Computed values

* SrCa2CdO4 (Cmmm): HSE06 theoretical energy band gap 4.0 eV